Calculations on zinc-blende Si0.5Ge0.5 with PET-OMAD-S (machine-learned potential) yield an energy relative to the I212121 order of 1.730 meV/atom.

With DFT-r2SCAN, we obtain for orthorhombic BeSiCO (Pmm2) (remark: doubtful: it includes the strain energy of another functional's geometry) an energy relative to the I212121 order of 17.77 meV/atom.